Relaxed structures from a DFT study of Pt on Ge's site at the 30° Shockley partial in Ge (Fd-3m)

They can include metastable forms and reference structures, such as a clean host or a free molecule. Learned potentials proposed many of the starting structures, and made any amorphous part.

The defect in the dipole's cell (Ge575Pt, charge +2), relaxed in r2SCAN:
576
Lattice="21.4749 -19.7064 0.976 20.3655 19.7064 -0.8394 0 0 16.0607" pbc="T T T"
Ge 12.511 9.425 -0.334
Ge 28.771 10.245 -0.286
Ge 17.219 6.145 -0.163
Ge 26.489 6.964 -0.182
Ge 19.52 9.417 -0.153
Ge 26.467 9.414 -0.199
Ge 14.846 10.248 -0.226
Ge 21.84 10.232 -0.15
Ge 14.867 12.725 -0.211
Ge 24.165 13.513 -0.153
Ge 17.276 3.685 -0.089
Ge 24.241 3.684 -0.066
Ge 24.184 6.14 -0.131
Ge 19.541 6.957 -0.133
Ge 21.85 12.693 -0.124
Ge 17.211 13.521 -0.139
Ge 17.27 15.984 -0.064
Ge 24.206 15.971 -0.084
Ge 21.938 2.86 -0.043
Ge 19.611 16.809 -0.041
Ge 19.751 -0.416 0.094
Ge 15.2 0.405 0.078
Ge 22.054 0.402 0.077
Ge 19.892 -2.874 0.2
Ge 12.934 -0.43 0.156
Ge 12.97 -2.901 0.287
Ge 26.885 -2.869 0.292
Ge 29.328 -6.949 0.439
Ge 10.746 -6.304 0.456
Ge 31.661 -6.097 0.542
Ge 10.739 -3.897 0.455
Ge 31.666 -3.603 0.493
Ge 8.409 -7.028 0.577
Ge 6.142 -2.894 0.692
Ge 34.032 -2.83 0.867
Ge 6.209 -0.409 0.866
Ge 3.952 0.431 0.964
Ge 41.268 -0.423 1.082
Ge 38.97 0.416 1.13
Ge 4.235 2.888 1.199
Ge 34.229 -0.377 1.305
Ge 6.602 3.69 1.277
Ge 6.649 6.158 1.371
Ge 34.552 3.765 1.488
Ge 34.579 6.202 1.539
Ge 8.997 6.942 1.583
Ge 11.345 10.268 1.646
Ge 32.246 2.994 1.727
Ge 13.708 6.138 1.749
Ge 29.953 7 1.675
Ge 29.941 9.442 1.692
Ge 9.601 -0.653 1.788
Ge 11.433 2.812 1.754
Ge 13.753 3.672 1.836
Ge 27.655 6.163 1.82
Ge 16.035 6.962 1.825
Ge 16.022 9.429 1.797
Ge 18.352 10.237 1.848
Ge 25.309 10.227 1.817
Ge 25.31 12.679 1.838
Ge 18.453 2.863 1.945
Ge 25.405 2.868 1.949
Ge 27.694 3.713 1.891
Ge 20.707 6.137 1.886
Ge 23.021 6.954 1.877
Ge 22.997 9.411 1.856
Ge 18.37 12.701 1.873
Ge 20.696 13.517 1.889
Ge 23.073 16.807 1.942
Ge 20.767 3.678 1.953
Ge 20.751 15.978 1.962
Ge 16.288 -0.42 2.139
Ge 23.23 -0.418 2.094
Ge 30.066 -0.396 2.087
Ge 11.749 0.385 2.135
Ge 18.59 0.406 2.101
Ge 25.519 0.411 2.075
Ge 18.758 -16.822 2.183
Ge 21.081 -15.991 2.162
Ge 21.136 -13.53 2.248
Ge 21.068 -3.691 2.22
Ge 16.423 -2.878 2.23
Ge 23.381 -2.874 2.23
Ge 16.521 -12.693 2.304
Ge 23.462 -12.711 2.264
Ge 16.524 -10.242 2.334
Ge 23.481 -10.247 2.302
Ge 18.836 -9.424 2.296
Ge 18.813 -6.967 2.285
Ge 25.798 -6.969 2.334
Ge 14.173 -6.17 2.346
Ge 21.127 -6.15 2.277
Ge 14.128 -3.713 2.292
Ge 28.082 -3.684 2.341
Ge 25.81 -9.434 2.351
Ge 28.126 -6.149 2.418
Ge 9.582 -3.009 2.429
Ge 30.402 -2.825 2.424
Ge 32.225 0.638 2.365
Ge 30.492 -10.278 2.517
Ge 11.894 -9.468 2.452
Ge 11.88 -7.027 2.475
Ge 32.841 -6.953 2.58
Ge 7.253 -6.219 2.603
Ge 7.276 -3.78 2.648
Ge 35.188 -6.164 2.772
Ge 7.579 0.377 2.795
Ge 35.239 -3.697 2.852
Ge 37.605 -2.897 2.931
Ge 2.83 -0.425 2.956
Ge 0.543 0.417 3.009
Ge 37.885 -0.438 3.144
Ge 35.626 0.402 3.222
Ge 7.801 2.825 3.269
Ge 35.697 2.884 3.435
Ge 10.174 6.082 3.627
Ge 33.427 7.011 3.565
Ge 10.172 3.586 3.687
Ge 31.097 3.883 3.701
Ge 31.089 6.289 3.697
Ge 12.508 6.939 3.729
Ge 12.512 9.423 3.683
Ge 28.786 10.235 3.731
Ge 26.498 6.972 3.835
Ge 26.473 9.423 3.817
Ge 14.849 10.237 3.796
Ge 14.873 12.708 3.817
Ge 14.946 2.855 3.889
Ge 28.865 2.893 3.887
Ge 17.268 3.68 3.929
Ge 17.211 6.144 3.854
Ge 24.192 6.142 3.885
Ge 19.535 6.955 3.884
Ge 19.518 9.417 3.86
Ge 21.839 10.234 3.865
Ge 21.855 12.696 3.889
Ge 17.211 13.515 3.884
Ge 24.174 13.515 3.86
Ge 24.225 15.976 3.925
Ge 21.943 2.863 3.974
Ge 24.246 3.684 3.952
Ge 17.272 15.977 3.965
Ge 19.608 16.806 3.983
Ge 19.786 -0.413 4.107
Ge 26.639 -0.414 4.118
Ge 15.077 0.401 4.128
Ge 22.083 0.406 4.097
Ge 28.904 0.423 4.063
Ge 22.221 -16.818 4.163
Ge 17.632 -15.982 4.213
Ge 24.559 -15.988 4.187
Ge 17.594 -3.695 4.239
Ge 19.898 -2.871 4.216
Ge 12.767 -0.455 4.233
Ge 17.672 -13.524 4.292
Ge 24.621 -13.525 4.276
Ge 19.986 -12.704 4.264
Ge 26.96 -12.714 4.343
Ge 19.996 -10.243 4.301
Ge 22.315 -9.428 4.306
Ge 15.345 -6.973 4.344
Ge 22.295 -6.966 4.295
Ge 17.652 -6.152 4.294
Ge 24.617 -6.155 4.326
Ge 24.562 -3.694 4.261
Ge 12.972 -2.903 4.309
Ge 26.877 -2.864 4.308
Ge 13.067 -10.265 4.432
Ge 26.987 -10.243 4.372
Ge 15.367 -9.425 4.351
Ge 29.326 -9.432 4.496
Ge 29.335 -6.948 4.45
Ge 10.7 -6.175 4.479
Ge 31.673 -6.096 4.548
Ge 10.682 -3.712 4.487
Ge 31.686 -3.603 4.49
Ge 8.405 -7.023 4.595
Ge 6.185 -2.928 4.7
Ge 6.402 -0.459 4.813
Ge 34.079 -2.859 4.858
Ge 4.099 0.408 4.925
Ge 32.315 0.632 4.933
Ge 41.243 -0.428 5.143
Ge 34.462 -0.426 5.21
Ge 38.962 0.416 5.205
Ge 4.256 2.877 5.202
Ge 6.616 3.681 5.272
Ge 6.657 6.152 5.375
Ge 34.589 3.776 5.464
Ge 34.594 6.212 5.544
Ge 32.295 2.986 5.6
Ge 9.002 6.941 5.593
Ge 29.951 7.019 5.742
Ge 29.941 9.454 5.736
Ge 11.344 10.272 5.661
Ge 11.401 2.794 5.785
Ge 13.696 6.127 5.77
Ge 27.658 6.159 5.838
Ge 16.028 6.952 5.846
Ge 16.02 9.42 5.818
Ge 25.307 10.227 5.834
Ge 13.734 3.654 5.857
Ge 27.706 3.705 5.89
Ge 20.709 6.14 5.9
Ge 23.023 6.953 5.89
Ge 22.996 9.411 5.871
Ge 18.352 10.23 5.864
Ge 18.375 12.693 5.889
Ge 25.304 12.677 5.861
Ge 20.701 13.514 5.903
Ge 30.282 -0.361 5.974
Ge 18.457 2.866 5.959
Ge 25.413 2.866 5.968
Ge 20.769 3.68 5.968
Ge 20.762 15.975 5.975
Ge 23.086 16.808 5.951
Ge 16.323 -0.42 6.111
Ge 23.231 -0.416 6.135
Ge 18.615 0.409 6.093
Ge 25.526 0.409 6.124
Ge 18.76 -16.817 6.204
Ge 21.082 -15.984 6.184
Ge 21.069 -3.688 6.238
Ge 16.428 -2.877 6.238
Ge 23.382 -2.873 6.249
Ge 21.138 -13.523 6.267
Ge 16.533 -12.685 6.313
Ge 23.463 -12.702 6.283
Ge 16.529 -10.234 6.349
Ge 23.486 -10.238 6.318
Ge 18.841 -9.419 6.313
Ge 18.814 -6.962 6.305
Ge 25.811 -6.956 6.348
Ge 21.128 -6.147 6.296
Ge 14.134 -3.713 6.314
Ge 28.11 -3.66 6.347
Ge 11.576 0.358 6.257
Ge 11.896 -9.463 6.442
Ge 25.816 -9.424 6.368
Ge 11.885 -7.027 6.441
Ge 14.179 -6.168 6.356
Ge 28.143 -6.132 6.427
Ge 30.444 -2.8 6.418
Ge 30.493 -10.279 6.531
Ge 32.837 -6.948 6.598
Ge 7.247 -6.23 6.629
Ge 9.549 -3.001 6.578
Ge 7.254 -3.79 6.7
Ge 35.185 -6.168 6.793
Ge 35.236 -3.703 6.875
Ge 2.907 -0.424 6.92
Ge 7.392 0.415 6.917
Ge 37.593 -2.891 6.952
Ge 0.622 0.418 6.987
Ge 37.786 -0.422 7.193
Ge 9.529 -0.648 7.251
Ge 35.504 0.452 7.275
Ge 7.764 2.848 7.303
Ge 35.67 2.917 7.454
Ge 10.164 6.088 7.647
Ge 33.435 7.013 7.575
Ge 10.152 3.594 7.709
Ge 31.166 3.704 7.684
Ge 31.142 6.162 7.695
Ge 12.502 6.942 7.747
Ge 12.509 9.428 7.699
Ge 26.492 6.964 7.848
Ge 26.468 9.414 7.832
Ge 14.848 10.24 7.815
Ge 28.774 10.239 7.756
Ge 14.873 12.712 7.835
Ge 14.959 2.854 7.901
Ge 28.878 2.89 7.889
Ge 17.274 3.687 7.944
Ge 17.218 6.147 7.87
Ge 24.186 6.139 7.902
Ge 19.54 6.958 7.899
Ge 19.519 9.419 7.879
Ge 21.839 10.233 7.882
Ge 21.849 12.694 7.908
Ge 17.215 13.514 7.895
Ge 24.164 13.514 7.88
Ge 24.205 15.973 7.949
Ge 29.111 0.446 8.01
Ge 21.941 2.861 7.99
Ge 24.245 3.681 7.965
Ge 17.281 15.975 7.973
Ge 19.62 16.807 7.994
Ge 19.758 -0.413 8.136
Ge 26.794 -0.405 8.1
Ge 15.195 0.405 8.111
Ge 22.064 0.404 8.126
Ge 22.239 -16.816 8.173
Ge 17.623 -15.982 8.231
Ge 24.574 -15.988 8.192
Ge 19.895 -2.87 8.234
Ge 12.93 -0.43 8.188
Ge 17.669 -13.522 8.309
Ge 24.629 -13.525 8.286
Ge 19.985 -12.703 8.282
Ge 20 -10.241 8.317
Ge 22.32 -9.423 8.322
Ge 22.305 -6.96 8.309
Ge 17.644 -6.149 8.311
Ge 24.629 -6.146 8.339
Ge 17.589 -3.69 8.257
Ge 24.578 -3.683 8.273
Ge 12.969 -2.902 8.319
Ge 26.903 -2.861 8.318
Ge 26.968 -12.72 8.353
Ge 13.052 -10.247 8.446
Ge 26.991 -10.246 8.386
Ge 15.363 -9.429 8.367
Ge 15.336 -6.976 8.362
Ge 29.327 -9.43 8.509
Ge 29.334 -6.945 8.465
Ge 10.746 -6.305 8.489
Ge 10.738 -3.897 8.487
Ge 31.677 -3.587 8.509
Ge 8.411 -7.032 8.616
Ge 31.667 -6.084 8.566
Ge 6.141 -2.895 8.725
Ge 34.063 -2.847 8.87
Ge 6.206 -0.408 8.899
Ge 3.948 0.431 8.997
Ge 41.311 -0.427 9.121
Ge 39.03 0.414 9.171
Ge 4.235 2.889 9.231
Ge 34.352 -0.407 9.254
Ge 6.602 3.691 9.308
Ge 6.649 6.159 9.402
Ge 34.575 3.775 9.504
Ge 34.593 6.21 9.561
Ge 8.997 6.945 9.614
Ge 32.284 2.975 9.715
Ge 29.969 6.977 9.719
Ge 29.948 9.424 9.736
Ge 11.344 10.279 9.678
Ge 9.598 -0.653 9.82
Ge 11.432 2.812 9.785
Ge 13.707 6.139 9.78
Ge 27.665 6.154 9.843
Ge 16.023 9.427 9.836
Ge 25.309 10.226 9.848
Ge 13.751 3.672 9.867
Ge 27.71 3.702 9.898
Ge 20.707 6.138 9.917
Ge 16.035 6.961 9.861
Ge 23.021 6.953 9.907
Ge 22.997 9.41 9.887
Ge 18.352 10.237 9.881
Ge 18.37 12.701 9.91
Ge 25.31 12.678 9.87
Ge 20.696 13.517 9.923
Ge 18.454 2.863 9.976
Ge 25.421 2.865 9.973
Ge 20.768 3.679 9.983
Ge 20.752 15.978 10
Ge 23.073 16.808 9.977
Ge 23.291 -0.41 10.126
Ge 30.201 -0.363 10.106
Ge 18.586 0.407 10.133
Ge 25.609 0.411 10.105
Ge 18.77 -16.819 10.213
Ge 21.089 -15.987 10.193
Ge 16.285 -0.42 10.171
Ge 11.745 0.385 10.166
Ge 21.142 -13.526 10.28
Ge 16.533 -12.685 10.332
Ge 23.467 -12.707 10.296
Ge 23.486 -10.242 10.333
Ge 18.842 -9.418 10.326
Ge 18.819 -6.961 10.316
Ge 21.134 -6.144 10.308
Ge 14.127 -3.714 10.324
Ge 21.078 -3.684 10.25
Ge 16.422 -2.878 10.262
Ge 23.395 -2.868 10.26
Ge 32.415 0.627 10.321
Ge 16.53 -10.235 10.363
Ge 25.815 -9.428 10.381
Ge 25.807 -6.961 10.363
Ge 14.172 -6.17 10.379
Ge 28.136 -6.14 10.445
Ge 28.106 -3.672 10.365
Ge 30.492 -10.274 10.548
Ge 11.895 -9.469 10.486
Ge 11.88 -7.028 10.509
Ge 9.581 -3.01 10.46
Ge 30.427 -2.808 10.452
Ge 32.836 -6.937 10.614
Ge 7.253 -6.22 10.637
Ge 7.276 -3.78 10.68
Ge 35.184 -6.15 10.81
Ge 7.577 0.378 10.826
Ge 35.229 -3.677 10.886
Ge 37.608 -2.898 10.961
Ge 2.833 -0.425 10.998
Ge 0.547 0.416 11.057
Ge 37.93 -0.447 11.174
Ge 35.68 0.393 11.206
Ge 7.801 2.826 11.3
Ge 35.704 2.868 11.448
Ge 33.428 6.994 11.592
Ge 10.171 3.587 11.718
Ge 31.116 3.801 11.725
Ge 10.174 6.084 11.658
Ge 31.11 6.23 11.741
Ge 12.51 9.428 11.713
Ge 12.507 6.942 11.76
Ge 26.474 9.416 11.845
Ge 14.845 10.246 11.83
Ge 28.787 10.229 11.762
Ge 14.945 2.855 11.918
Ge 28.857 2.899 11.907
Ge 17.212 6.142 11.886
Ge 24.195 6.139 11.912
Ge 19.535 6.955 11.914
Ge 26.503 6.963 11.859
Ge 19.519 9.417 11.892
Ge 21.839 10.233 11.895
Ge 14.865 12.721 11.852
Ge 21.855 12.695 11.92
Ge 17.206 13.519 11.919
Ge 24.174 13.514 11.891
Ge 21.949 2.862 12.001
Ge 17.268 3.679 11.96
Ge 24.254 3.68 11.976
Ge 17.263 15.981 12.001
Ge 24.226 15.975 11.958
Ge 19.6 16.807 12.018
Ge 19.796 -0.414 12.129
Ge 22.097 0.405 12.112
Ge 29.06 0.457 12.137
Ge 22.222 -16.817 12.198
Ge 17.634 -15.983 12.241
Ge 24.559 -15.987 12.22
Ge 19.9 -2.872 12.244
Ge 26.751 -0.401 12.166
Ge 15.073 0.401 12.157
Ge 17.672 -13.527 12.323
Ge 24.622 -13.524 12.309
Ge 19.987 -12.703 12.296
Ge 19.998 -10.242 12.332
Ge 22.319 -9.423 12.337
Ge 22.302 -6.961 12.325
Ge 17.651 -6.155 12.323
Ge 17.595 -3.698 12.269
Ge 24.579 -3.682 12.291
Ge 12.97 -2.904 12.34
Ge 26.905 -2.856 12.339
Ge 12.765 -0.456 12.263
Ge 26.96 -12.713 12.375
Ge 26.987 -10.242 12.403
Ge 15.365 -9.433 12.381
Ge 15.345 -6.979 12.375
Ge 24.627 -6.145 12.355
Ge 13.065 -10.277 12.463
Ge 29.324 -9.43 12.527
Ge 29.33 -6.946 12.482
Ge 10.699 -6.177 12.511
Ge 10.682 -3.713 12.518
Ge 31.662 -3.591 12.531
Ge 8.405 -7.027 12.627
Ge 31.662 -6.087 12.588
Ge 6.185 -2.925 12.73
Ge 6.403 -0.458 12.846
Pt 32.082 0.526 12.794
Ge 34.02 -2.795 12.861
Ge 4.1 0.409 12.963
Ge 34.305 -0.291 13.114
Ge 41.226 -0.428 13.19
Ge 4.257 2.878 13.235
Ge 38.939 0.417 13.255
Ge 6.617 3.682 13.304
Ge 6.658 6.153 13.406
Ge 34.541 3.683 13.489
Ge 34.556 6.153 13.574
Ge 9.002 6.942 13.624
Ge 32.245 2.802 13.657
Ge 11.344 10.275 13.693
Ge 11.402 2.794 13.815
Ge 13.697 6.127 13.799
Ge 29.954 6.997 13.765
Ge 16.021 9.42 13.847
Ge 29.942 9.44 13.763
Ge 13.735 3.654 13.886
Ge 27.705 3.703 13.924
Ge 20.71 6.138 13.928
Ge 27.655 6.155 13.868
Ge 16.028 6.952 13.876
Ge 23.024 6.952 13.917
Ge 22.997 9.409 13.899
Ge 18.352 10.231 13.895
Ge 25.308 10.223 13.861
Ge 18.374 12.694 13.92
Ge 25.305 12.674 13.889
Ge 20.7 13.515 13.934
Ge 18.459 2.863 13.986
Ge 25.412 2.868 13.998
Ge 20.771 3.68 13.994
Ge 20.76 15.976 14.006
Ge 23.084 16.808 13.982
Ge 16.324 -0.421 14.135
Ge 23.237 -0.419 14.148
Ge 18.616 0.407 14.113
Ge 25.534 0.411 14.131
Ge 18.753 -16.817 14.237
Ge 21.077 -15.984 14.217
Ge 30.335 -0.272 14.249
Ge 21.137 -13.524 14.299
Ge 16.507 -12.723 14.344
Ge 23.463 -12.7 14.314
Ge 23.486 -10.235 14.349
Ge 18.828 -9.436 14.343
Ge 18.807 -6.975 14.335
Ge 21.123 -6.154 14.325
Ge 14.134 -3.716 14.344
Ge 21.067 -3.694 14.266
Ge 16.427 -2.879 14.267
Ge 23.382 -2.876 14.275
Ge 11.577 0.359 14.287
Ge 16.513 -10.261 14.379
Ge 25.818 -9.419 14.399
Ge 25.814 -6.948 14.38
Ge 14.178 -6.173 14.385
Ge 28.119 -3.641 14.386
Ge 11.894 -9.472 14.472
Ge 11.884 -7.032 14.471
Ge 28.15 -6.121 14.463
Ge 30.459 -2.764 14.482
Ge 30.493 -10.277 14.561
Ge 32.83 -6.944 14.629
Ge 9.549 -2.999 14.607
Ge 7.246 -6.226 14.656
Ge 7.255 -3.788 14.729
Ge 35.166 -6.127 14.814
Ge 35.197 -3.64 14.896
Ge 7.396 0.416 14.947
Ge 37.568 -2.879 14.981
Ge 2.901 -0.424 14.955
Ge 0.612 0.418 15.025
Ge 37.676 -0.406 15.211
Ge 9.532 -0.647 15.281
Ge 35.342 0.462 15.3
Ge 7.766 2.849 15.333
Ge 35.646 2.909 15.501
Ge 33.422 6.989 15.606
Ge 10.154 3.594 15.739
Ge 31.15 3.662 15.723
Ge 10.165 6.088 15.677
Ge 31.129 6.14 15.726
Ge 12.504 6.941 15.776
Ge 14.961 2.854 15.93
Ge 28.848 2.9 15.947
Ge 28.967 0.451 16.112
Ge 22.235 -16.817 16.204
Ge 24.571 -15.989 16.223
Ge 26.694 -0.42 16.153
Ge 17.607 -15.99 16.264
Ge 17.657 -13.532 16.341
Ge 24.628 -13.526 16.316
Ge 19.976 -12.709 16.312
Ge 19.993 -10.248 16.347
Ge 22.297 -6.968 16.339
Ge 17.64 -6.155 16.34
Ge 17.586 -3.695 16.285
Ge 24.564 -3.693 16.304
Ge 26.967 -12.721 16.383
Ge 26.988 -10.248 16.416
Ge 15.357 -9.44 16.396
Ge 22.313 -9.429 16.352
Ge 15.332 -6.984 16.39
Ge 24.62 -6.153 16.37
Ge 13.046 -10.262 16.474
Ge 29.324 -9.434 16.541
